Relaxed structures from a DFT study of these cases:
- an N dangling bond (backed by two Si) with added H near the interface of SiO2 on Si3N4 (model 2)
- an N dangling bond (backed by two Si) near the interface of SiO2 on Si3N4 (model 2)

They can include metastable forms and reference structures, such as a clean host or a free molecule. Learned potentials proposed many of the starting structures, and made any amorphous part.

A periodic cell (H17N81O72Si94, charge +1, net moment 1 μB), relaxed in r2SCAN:
264
Lattice="11.3 0 0 0 11.3 0 -0.2279 0.9257 25.4412" pbc="T T T"
Si 1.517 0.645 0.122
O 9.862 2.144 0.083
O 3.075 3.427 0.124
O 10.462 9.243 0.094
H 6.341 5.047 0.296
H 2.999 5.903 0.504
H 2.395 8.995 0.671
N 7.217 5.216 0.774
O 10.71 6.551 0.822
Si 8.711 1.292 0.873
N 2.076 5.874 0.91
H 7.645 9.061 0.908
O 2.905 0.941 0.97
N 0.322 0.143 1.219
N 6.998 8.361 1.234
N 7.343 2.363 1.337
Si 0.2 9.691 1.259
Si 3.077 2.489 1.457
N 9.583 4.242 1.538
N 1.796 9.077 1.483
Si 7.293 6.674 1.65
Si 7.882 3.97 1.78
H 5.672 0.445 1.897
N 1.573 3.011 2.22
Si 1.75 4.845 2.224
Si 10.189 5.749 2.156
Si 6.018 1.799 2.38
N 9.216 0.843 2.491
N 4.484 2.731 2.471
N 5.79 6.755 2.471
Si 5.894 8.441 2.542
Si 10.8 0.181 2.744
N 8.722 6.525 2.734
N 10.8 9.756 2.814
N 0.371 5.559 3.038
N 4.284 8.982 2.969
Si 2.603 9.235 2.98
H 3.113 0.304 3.135
H 5.314 6.123 3.089
H 10.11 9.129 3.197
N 7.485 4.267 3.481
N 2.77 4.883 3.599
N 2.908 10.85 3.786
Si 1.124 2.434 3.87
Si 3.803 3.518 3.933
Si 8.457 1.225 3.992
N 6.792 1.742 3.961
N 0.322 0.898 4.088
N 6.451 8.979 4.116
Si 8.174 5.677 4.157
N 1.925 8.301 4.223
H 0.937 8.528 4.33
Si 1.211 5.067 4.492
N 2.682 2.382 4.587
Si 6.72 3.339 4.722
Si 4.81 8.794 4.661
N 0.356 3.613 4.896
N 9.192 2.437 5.042
N 5.059 3.757 5.068
N 9.572 5.457 5.192
N 7.003 6.444 5.168
N 4.239 7.208 5.184
N 8.85 11.257 5.177
Si 7.317 8.136 5.326
Si 2.577 7.41 5.527
N 8.997 8.233 5.516
Si 3.376 11.14 5.526
Si 10.084 3.833 5.612
Si 0.408 0.249 5.776
N 1.742 5.91 5.814
N 4.242 9.772 5.907
N 11.198 9.889 5.927
Si 9.454 9.836 5.957
Si 5.544 6.691 6.131
N 4.276 1.115 6.239
Si 2.836 2.037 6.246
N 1.971 0.477 6.319
Si 9.21 1.259 6.287
N 7.363 3.797 6.276
Si 9.565 6.777 6.38
N 6.239 8.224 6.691
Si 4.863 3.855 6.826
N 10.773 1.157 6.908
N 2.062 8.022 7.08
N 3.188 3.48 7.156
N 11.007 7.21 7.166
Si 0.516 8.803 7.16
N 5.47 5.458 7.298
Si 1.254 6.447 7.346
Si 5.344 9.57 7.272
N 10.181 3.808 7.417
Si 7.21 5.162 7.396
N 8.791 10.021 7.527
N 6.145 11.061 7.502
N 8.21 1.433 7.641
N 8.576 6.172 7.648
Si 7.309 2.842 7.749
Si 5.042 1.066 7.76
N 5.635 2.652 7.838
Si 10.844 2.365 8.137
Si 7.706 11.159 8.146
H 9.099 9.343 8.215
N 1.145 2.621 8.622
Si 2.368 3.788 8.623
Si 9.29 4.837 8.581
N 0.118 9.527 8.62
H 11.149 10.501 8.586
N 1.816 5.468 8.676
N 7.722 4.132 8.765
N 4.661 9.341 8.777
H 4.195 8.442 8.99
N 4.276 0.789 9.306
H 7.721 11.002 9.568
N 10.368 1.899 9.82
N 10.105 5.252 10.017
Si 4.511 10.51 9.993
N 3.228 3.421 10.141
Si 2.203 6.396 10.075
N 3.698 7.259 10.065
Si 0.729 2.148 10.245
Si 0.02 8.825 10.171
H 4.565 6.81 10.333
N 1.359 7.829 10.41
Si 3.58 1.767 10.542
N 9.752 8.116 10.593
H 7.07 8.423 10.594
N 1.956 1.14 10.805
N 3.08 10.061 10.937
Si 9.639 6.511 11.072
Si 2.893 8.393 11.12
N 7.848 1.572 11.235
N 0.72 3.521 11.235
N 0.229 10.173 11.168
N 5.764 10.711 11.181
Si 9.506 1.989 11.379
H 7.243 2.37 11.401
Si 8.27 8.668 11.391
N 8.608 10.34 11.447
Si 2.298 3.972 11.528
Si 10.714 4.51 11.519
N 2.251 5.618 11.601
O 8.061 6.31 11.612
Si 1.718 10.953 11.566
Si 7.295 11.355 11.764
Si 10.148 10.638 12.034
N 4.423 1.614 12.122
N 9.526 3.506 12.184
N 10.728 6.042 12.348
N 10.454 0.99 12.418
O 4.642 5.359 12.416
Si 5.113 11.373 12.622
N 3.246 7.867 12.703
O 7.044 3.929 12.948
Si 3.269 6.184 12.853
O 2.673 3.378 12.972
N 8.176 8.256 13.107
Si 7.81 6.581 13.267
N 1.562 11.215 13.305
Si 5.739 4.756 13.438
H 3.586 8.514 13.397
N 6.648 11.406 13.408
Si 3.927 2.544 13.52
Si 8.58 3.893 13.546
O 4.07 10.516 13.488
N 10.3 10.16 13.677
Si -0.047 11.587 13.829
O 6.373 6.188 13.943
N 8.876 5.495 14.122
Si 10.411 6.279 14.07
O 4.948 3.586 14.256
Si 9.184 9.053 14.287
Si 2.9 11.278 14.331
O 2.897 5.76 14.369
O 3.461 1.48 14.633
O 8.768 2.791 14.727
O 10.097 7.754 14.733
O 0.323 5.684 14.95
Si 6.932 10.999 15.063
O 0.086 0.915 15.283
O 8.174 9.923 15.264
Si 1.819 5.548 15.558
O 5.609 10.312 15.717
O 2.88 10.534 15.756
O 7.141 1.093 15.901
Si 8.282 2.209 16.175
O 1.886 4.047 16.161
Si 4.253 10.133 16.567
O 2.172 6.648 16.691
Si 10.974 0.876 16.857
O 9.429 1.338 16.936
O 4.046 8.58 16.928
O 7.824 3.51 17.055
O 3.043 2.012 17.326
Si 1.797 3.025 17.409
O 9.007 5.96 17.406
O 0.477 2.104 17.506
O 10.666 8.084 17.535
O 0.055 10.709 17.48
Si 2.953 7.659 17.687
Si 7.893 4.878 17.945
O 4.333 11.055 17.888
O 6.4 5.549 18.059
Si 0.245 9.267 18.245
Si 10.104 6.762 18.306
O 1.796 8.676 18.321
Si 3.762 1.136 18.468
O 0.093 5.859 18.738
O 3.932 6.761 18.665
O 1.816 3.865 18.783
O 4.957 2.057 19.05
Si 5.257 5.94 19.171
O 8.469 4.549 19.421
O 2.707 0.825 19.679
Si 0.838 4.767 19.69
O 9.404 7.283 19.684
O 10.861 9.463 19.731
O 4.699 4.568 19.836
O 8.776 2.099 20.105
Si 4.953 3.062 20.319
O 10.926 3.853 20.313
Si 9.321 3.629 20.431
O 6.02 6.745 20.369
Si 9.868 8.512 20.627
O 1.878 5.428 20.748
O 6.432 11.74 20.774
Si 7.478 1.668 20.981
O 6.43 2.933 20.998
O 8.52 9.183 21.241
Si 2.935 1.154 21.251
O 3.738 2.589 21.32
O 8.902 3.998 21.947
O 10.762 7.963 21.868
O 3.961 11.339 21.86
O 1.518 1.124 22.05
Si 2.661 6.046 22.038
Si 5.911 6.504 21.974
O 2.103 7.561 22.127
Si 5.551 11.307 22.106
O 4.283 6.267 22.197
O 8.158 1.302 22.42
O 6.08 9.834 22.384
Si 7.509 9.1 22.524
O 1.109 9.932 22.539
O 6.609 5.183 22.565
Si 0.818 8.359 22.648
O 6.885 7.605 22.719
Si 7.895 4.418 23.142
Si 0.788 11.403 23.098
O 2.149 5.082 23.244
O 5.862 0.918 23.441
O 10.478 11.548 23.367
O 8.364 9.82 23.737
Si 7.319 1.563 23.783
O 7.226 3.159 23.933
O 8.827 5.194 24.217
O 0.646 7.989 24.204
Si 9.337 10.959 24.413
O 1.045 2.827 24.545
Si 1.533 4.382 24.551
O 1.505 11.603 24.557
N 0.118 5.272 25.006
N 8.236 12.202 25.111
Si 9.842 4.678 25.393
Si 0.438 6.944 25.383

A periodic cell (H17N81O72Si94, charge +1, net moment 1 μB), relaxed in HSE06:
264
Lattice="11.3 0 0 0 11.3 0 -0.2279 0.9257 25.4412" pbc="T T T"
Si 1.517 0.655 0.131
O 9.867 2.143 0.103
O 3.109 3.379 0.121
O 10.461 9.256 0.097
H 6.299 5.047 0.331
H 2.413 9.169 0.659
N 7.19 5.212 0.779
O 10.684 6.558 0.828
Si 8.711 1.293 0.881
N 2.086 5.791 0.855
H 7.624 9.046 0.896
O 2.907 0.917 0.986
H 2.711 6.552 1.081
N 0.331 0.137 1.23
N 6.986 8.353 1.246
N 7.345 2.36 1.344
Si 0.204 9.695 1.257
Si 3.092 2.467 1.458
N 9.564 4.243 1.542
N 1.813 9.068 1.469
Si 7.274 6.665 1.661
Si 7.867 3.973 1.78
H 5.678 0.442 1.896
N 1.575 2.983 2.213
Si 1.713 4.795 2.199
Si 10.172 5.747 2.156
Si 6.023 1.794 2.382
N 9.218 0.835 2.493
N 4.486 2.712 2.478
N 5.779 6.76 2.491
Si 5.893 8.443 2.555
Si 10.8 0.174 2.748
N 8.705 6.517 2.738
N 10.808 9.748 2.812
N 0.353 5.532 3.034
N 4.285 9.012 2.984
Si 2.605 9.233 2.975
H 3.182 0.292 3.129
H 5.304 6.129 3.107
H 10.112 9.122 3.185
N 7.472 4.263 3.479
N 2.748 4.866 3.571
N 2.945 10.848 3.781
Si 1.123 2.423 3.872
Si 3.794 3.511 3.921
Si 8.459 1.226 3.99
N 6.793 1.735 3.961
N 0.325 0.887 4.086
N 6.447 8.977 4.126
Si 8.164 5.667 4.158
N 1.919 8.308 4.211
H 0.939 8.554 4.331
Si 1.204 5.054 4.477
N 2.681 2.373 4.581
Si 6.712 3.331 4.715
Si 4.81 8.794 4.676
N 0.353 3.602 4.894
N 9.185 2.433 5.04
N 5.05 3.749 5.058
N 9.565 5.448 5.186
N 7 6.437 5.179
N 4.232 7.208 5.176
N 8.854 11.257 5.17
Si 7.313 8.128 5.329
Si 2.569 7.408 5.513
N 8.991 8.231 5.516
Si 3.379 11.139 5.545
Si 10.076 3.825 5.609
Si 0.4 0.247 5.77
N 1.737 5.908 5.793
N 4.234 9.767 5.92
N 11.193 9.884 5.922
Si 9.45 9.837 5.951
Si 5.533 6.686 6.127
N 4.272 1.112 6.246
Si 2.834 2.037 6.242
N 1.967 0.477 6.305
Si 9.209 1.256 6.283
N 7.351 3.795 6.264
Si 9.556 6.768 6.37
N 6.224 8.22 6.683
Si 4.866 3.846 6.815
N 10.77 1.153 6.905
N 3.188 3.475 7.15
N 11.003 7.195 7.148
N 2.05 8.014 7.062
Si 0.501 8.787 7.147
N 5.463 5.452 7.287
Si 1.251 6.437 7.328
Si 5.343 9.568 7.278
N 10.169 3.799 7.411
Si 7.204 5.161 7.374
N 8.787 10.03 7.516
N 6.141 11.059 7.506
N 8.207 1.436 7.633
N 8.571 6.165 7.638
Si 7.306 2.844 7.735
Si 5.041 1.065 7.764
N 5.634 2.648 7.831
Si 10.836 2.362 8.133
Si 7.706 11.165 8.141
H 9.146 9.393 8.216
N 1.14 2.619 8.61
Si 2.364 3.783 8.614
Si 9.278 4.832 8.571
N 0.091 9.501 8.607
H 11.187 10.489 8.586
N 7.71 4.136 8.748
N 1.817 5.466 8.661
N 4.67 9.336 8.783
H 4.206 8.439 8.999
N 4.273 0.784 9.303
H 7.735 11.012 9.565
N 10.372 1.901 9.816
N 10.09 5.244 10.011
Si 4.515 10.511 9.992
N 3.221 3.411 10.128
Si 2.207 6.393 10.06
N 3.698 7.257 10.054
Si 0.732 2.149 10.235
Si 0.02 8.812 10.165
H 4.561 6.807 10.327
N 1.362 7.825 10.401
Si 3.574 1.759 10.535
N 9.756 8.109 10.596
H 7.071 8.417 10.592
N 1.954 1.135 10.797
N 3.084 10.058 10.933
Si 9.637 6.505 11.068
Si 2.892 8.388 11.109
N 7.861 1.563 11.239
N 0.72 3.521 11.224
N 0.235 10.167 11.15
N 5.77 10.713 11.173
Si 9.517 1.98 11.376
H 7.26 2.362 11.406
Si 8.272 8.658 11.388
N 8.61 10.331 11.437
Si 2.299 3.97 11.512
Si 10.709 4.502 11.506
N 2.258 5.615 11.584
O 8.061 6.317 11.605
Si 1.719 10.948 11.558
Si 7.3 11.349 11.761
Si 10.152 10.628 12.017
N 4.421 1.607 12.109
N 9.534 3.495 12.184
N 10.727 6.031 12.336
N 10.467 0.976 12.404
O 4.648 5.365 12.409
Si 5.115 11.371 12.611
N 3.245 7.862 12.69
Si 3.271 6.182 12.839
O 7.054 3.938 12.934
O 2.682 3.38 12.952
N 8.179 8.249 13.1
Si 7.816 6.577 13.259
N 1.566 11.205 13.296
Si 5.746 4.756 13.423
H 3.593 8.51 13.377
N 6.646 11.401 13.398
Si 3.93 2.541 13.5
Si 8.586 3.895 13.539
O 4.075 10.512 13.477
N 10.305 10.148 13.656
Si -0.043 11.571 13.816
O 6.381 6.182 13.935
N 8.884 5.497 14.111
Si 10.418 6.28 14.056
O 4.957 3.579 14.228
Si 9.187 9.049 14.271
Si 2.908 11.277 14.316
O 2.896 5.758 14.354
O 3.46 1.481 14.612
O 8.767 2.806 14.729
O 10.101 7.753 14.716
O 0.332 5.696 14.936
Si 6.94 11.001 15.053
O 8.18 9.923 15.242
O 0.07 0.892 15.271
Si 1.825 5.562 15.549
O 5.62 10.321 15.717
O 2.895 10.541 15.743
O 7.162 1.092 15.887
Si 8.288 2.218 16.173
O 1.884 4.07 16.171
Si 4.262 10.147 16.562
O 2.186 6.668 16.671
Si 10.975 0.874 16.847
O 9.439 1.357 16.935
O 4.051 8.601 16.939
O 7.825 3.516 17.054
O 3.057 2.05 17.346
Si 1.796 3.043 17.412
O 9.003 5.967 17.417
O 0.495 2.097 17.477
O 10.659 8.087 17.541
O 0.049 10.71 17.478
Si 2.957 7.671 17.681
Si 7.892 4.88 17.948
O 4.335 11.079 17.873
O 6.401 5.551 18.068
Si 0.241 9.27 18.243
Si 10.094 6.772 18.318
O 1.79 8.677 18.312
Si 3.769 1.151 18.471
O 3.936 6.765 18.651
O 1.782 3.875 18.788
O 0.078 5.875 18.766
O 4.969 2.056 19.06
Si 5.251 5.941 19.171
O 8.472 4.548 19.418
O 2.722 0.824 19.683
Si 0.824 4.781 19.709
O 9.391 7.304 19.686
O 10.858 9.471 19.726
O 4.694 4.564 19.826
O 8.772 2.11 20.119
Si 4.953 3.066 20.322
O 10.917 3.866 20.333
Si 9.315 3.639 20.439
O 6 6.737 20.38
Si 9.867 8.527 20.627
O 1.87 5.434 20.764
O 6.436 11.755 20.792
Si 7.476 1.686 20.997
O 6.424 2.945 21.009
Si 2.943 1.154 21.254
O 3.738 2.59 21.319
O 8.523 9.192 21.252
O 8.888 4.013 21.948
O 10.767 7.976 21.859
O 3.971 11.35 21.872
Si 5.899 6.509 21.986
O 1.528 1.112 22.053
Si 2.653 6.041 22.062
Si 5.558 11.324 22.122
O 4.274 6.26 22.209
O 2.095 7.553 22.164
O 8.158 1.32 22.432
O 6.089 9.856 22.403
Si 7.51 9.11 22.529
O 6.614 5.205 22.594
O 1.113 9.927 22.568
O 6.869 7.624 22.712
Si 0.809 8.357 22.666
Si 0.792 11.403 23.105
Si 7.9 4.432 23.156
O 2.132 5.069 23.252
O 10.483 11.551 23.372
O 5.866 0.938 23.453
O 8.368 9.828 23.741
Si 7.322 1.58 23.793
O 7.236 3.174 23.95
O 8.861 5.189 24.219
O 0.593 7.986 24.214
Si 9.339 10.968 24.414
O 1.044 2.838 24.568
Si 1.558 4.389 24.583
O 1.502 11.611 24.567
N 0.139 5.263 25.081
N 8.239 12.21 25.114
Si 9.847 4.673 25.414
Si 0.424 6.945 25.4

A periodic cell (H17N81O72Si94, charge +2), relaxed in HSE06:
264
Lattice="11.3 0 0 0 11.3 0 -0.2279 0.9257 25.4412" pbc="T T T"
Si 1.488 0.662 0.129
O 9.865 2.129 0.102
O 3.072 3.405 0.141
O 10.457 9.267 0.121
H 6.337 5.038 0.255
N 7.215 5.185 0.734
H 2.386 9.161 0.678
Si 8.689 1.284 0.845
O 10.653 6.544 0.823
N 2.058 5.83 0.882
H 7.574 8.995 0.858
O 2.869 0.937 0.989
N 0.301 0.17 1.246
H 2.602 6.637 1.16
N 6.967 8.287 1.232
N 7.313 2.345 1.285
Si 0.197 9.717 1.28
Si 3.043 2.478 1.462
N 9.565 4.211 1.536
N 1.794 9.105 1.498
Si 7.284 6.619 1.643
H 5.553 0.458 1.696
Si 7.865 3.943 1.728
Si 10.155 5.723 2.143
Si 5.948 1.765 2.241
N 1.538 3.004 2.238
Si 1.686 4.818 2.205
N 9.172 0.863 2.508
N 4.45 2.73 2.476
N 5.833 6.665 2.515
Si 5.837 8.348 2.516
Si 10.769 0.202 2.753
N 8.701 6.465 2.754
N 10.764 9.784 2.828
N 4.276 8.9 2.918
H 5.278 6.01 3.025
Si 2.636 9.305 2.995
N 0.316 5.531 3.051
H 2.78 0.352 3.236
H 10.056 9.151 3.16
N 7.464 4.194 3.446
N 2.716 4.882 3.59
N 6.689 1.633 3.839
N 2.77 10.845 3.836
Si 1.073 2.448 3.883
Si 3.747 3.519 3.918
Si 8.322 1.125 3.959
N 0.195 0.971 4.121
N 6.424 8.946 4.091
Si 8.125 5.62 4.151
N 1.931 8.275 4.184
H 0.966 8.569 4.319
Si 1.167 5.074 4.484
N 2.625 2.415 4.615
Si 6.602 3.215 4.554
Si 4.762 8.789 4.587
N 0.277 3.619 4.909
N 5.048 3.771 5.062
N 6.991 6.416 5.153
N 4.22 7.187 5.198
N 8.8 11.28 5.169
N 9.475 5.445 5.291
Si 7.278 8.115 5.282
N 8.861 2.552 5.371
Si 2.552 7.402 5.495
N 8.948 8.245 5.542
Si 3.316 11.12 5.462
Si 10.09 3.884 5.707
Si 0.395 0.279 5.757
N 1.703 5.903 5.813
N 7.637 3.171 5.935
N 4.229 9.764 5.867
Si 9.445 9.838 5.924
N 11.174 9.91 5.911
Si 5.554 6.68 6.072
N 4.248 1.103 6.206
Si 2.807 2.014 6.257
N 1.942 0.489 6.351
Si 9.14 1.108 6.444
Si 9.493 6.81 6.418
N 6.244 8.184 6.7
Si 4.813 3.831 6.8
N 10.75 1.218 6.877
N 2.022 8.024 7.049
Si 0.484 8.798 7.133
N 3.176 3.474 7.161
N 10.964 7.21 7.172
Si 5.327 9.562 7.214
N 5.512 5.416 7.274
Si 1.231 6.458 7.337
N 6.168 11.055 7.424
N 10.152 3.829 7.477
N 8.895 10.19 7.502
Si 5.06 1.061 7.69
N 5.681 2.677 7.716
Si 7.34 2.822 7.654
N 8.219 1.416 7.836
N 8.539 6.254 7.782
Si 7.079 5.452 7.896
Si 10.834 2.361 8.169
H 9.593 9.883 8.191
Si 7.663 11.116 8.209
N 1.136 2.639 8.616
Si 2.356 3.803 8.626
Si 9.317 4.849 8.61
N 0.063 9.514 8.604
N 7.697 4.122 8.719
N 1.816 5.487 8.668
N 4.694 9.37 8.749
H 0.293 10.497 8.678
H 4.243 8.472 8.986
N 4.345 0.827 9.271
H 7.617 10.777 9.596
N 10.393 1.905 9.837
N 10.085 5.235 10.049
N 3.736 7.268 10.044
Si 4.552 10.538 9.97
N 3.24 3.433 10.119
Si 2.234 6.411 10.065
Si 0.04 8.811 10.175
Si 0.755 2.16 10.251
H 4.571 6.813 10.385
N 1.397 7.845 10.399
Si 3.612 1.778 10.52
N 9.79 8.105 10.61
H 7.107 8.421 10.589
N 1.991 1.144 10.772
N 3.116 10.08 10.904
Si 9.663 6.512 11.109
Si 2.93 8.41 11.101
N 0.269 10.184 11.132
N 7.882 1.563 11.23
N 0.747 3.534 11.233
N 5.795 10.722 11.165
Si 9.536 1.977 11.4
H 7.282 2.353 11.44
Si 8.303 8.668 11.394
N 8.642 10.339 11.433
Si 2.328 3.987 11.518
Si 10.732 4.498 11.549
N 2.285 5.633 11.583
O 8.077 6.315 11.61
Si 1.755 10.963 11.555
Si 7.326 11.35 11.769
Si 10.188 10.631 12.015
N 4.451 1.621 12.093
N 9.551 3.492 12.205
N 10.5 0.978 12.408
O 4.67 5.378 12.407
N 10.752 6.03 12.361
Si 5.137 11.379 12.604
N 3.288 7.88 12.677
Si 3.294 6.2 12.847
O 2.71 3.385 12.948
O 7.073 3.954 12.93
N 8.209 8.252 13.098
Si 7.833 6.584 13.274
N 1.596 11.216 13.287
Si 5.763 4.768 13.43
H 3.629 8.528 13.37
N 6.667 11.405 13.395
Si 3.958 2.547 13.497
O 4.093 10.517 13.456
Si 8.596 3.898 13.56
N 10.341 10.139 13.646
Si -0.012 11.566 13.825
O 6.396 6.195 13.94
N 8.899 5.502 14.119
Si 10.435 6.282 14.089
O 4.978 3.587 14.227
Si 9.213 9.056 14.277
Si 2.937 11.277 14.315
O 2.907 5.774 14.351
O 3.497 1.479 14.601
O 8.774 2.802 14.733
O 10.115 7.758 14.73
O 0.35 5.692 14.953
Si 6.954 11.004 15.059
O 8.204 9.936 15.233
O 0.094 0.882 15.276
Si 1.848 5.563 15.563
O 5.634 10.314 15.706
O 2.919 10.534 15.732
O 7.168 1.095 15.886
Si 8.299 2.216 16.186
O 1.916 4.066 16.163
Si 4.281 10.142 16.566
O 2.205 6.67 16.676
Si 10.991 0.872 16.856
O 9.451 1.345 16.929
O 4.066 8.597 16.94
O 7.837 3.517 17.054
O 3.06 2.034 17.337
Si 1.811 3.041 17.411
O 9.013 5.967 17.412
O 0.499 2.11 17.47
O 10.675 8.086 17.541
O 0.067 10.71 17.482
Si 2.974 7.672 17.692
O 4.352 11.079 17.869
Si 7.903 4.883 17.952
O 6.412 5.548 18.068
Si 10.105 6.771 18.318
O 1.805 8.678 18.317
Si 0.254 9.268 18.25
Si 3.776 1.147 18.471
O 3.949 6.765 18.659
O 1.8 3.879 18.782
O 0.087 5.869 18.759
O 4.972 2.058 19.053
Si 5.264 5.936 19.177
O 8.488 4.544 19.416
O 2.725 0.821 19.678
Si 0.835 4.777 19.704
O 9.399 7.302 19.682
O 10.866 9.47 19.729
O 4.705 4.561 19.831
O 8.78 2.099 20.107
Si 4.96 3.06 20.323
O 10.932 3.853 20.323
Si 9.329 3.625 20.43
O 6.014 6.735 20.382
Si 9.874 8.522 20.627
O 1.877 5.437 20.76
O 6.438 11.743 20.776
Si 7.482 1.67 20.981
O 6.434 2.932 21.004
Si 2.947 1.145 21.252
O 3.746 2.58 21.318
O 8.532 9.184 21.258
O 8.903 3.996 21.939
O 10.779 7.967 21.854
O 3.972 11.335 21.86
Si 5.907 6.501 21.986
O 1.533 1.107 22.057
Si 2.662 6.039 22.058
Si 5.56 11.309 22.105
O 4.282 6.252 22.208
O 2.103 7.548 22.179
O 8.163 1.298 22.418
O 6.098 9.846 22.397
Si 7.515 9.097 22.531
O 6.622 5.193 22.588
O 1.119 9.924 22.571
O 6.875 7.612 22.72
Si 0.814 8.354 22.666
Si 7.908 4.416 23.137
Si 0.789 11.398 23.104
O 2.138 5.06 23.245
O 5.864 0.928 23.437
O 10.478 11.536 23.371
Si 7.321 1.563 23.771
O 8.37 9.808 23.753
O 7.249 3.157 23.935
O 8.869 5.17 24.206
O 0.576 7.992 24.215
Si 9.339 10.95 24.415
O 1.024 2.845 24.563
Si 1.546 4.391 24.567
O 1.476 11.617 24.577
N 0.139 5.268 25.081
N 8.229 12.195 25.108
Si 9.853 4.659 25.398
Si 0.407 6.953 25.398
